Calculated properties

Within MACE-MPA-0 (machine-learned potential), Zr15C10N2O3 [P-1, triclinic] (distant dopant pair) is found to have a pair interaction energy (negative = attractive) of -0.021 eV.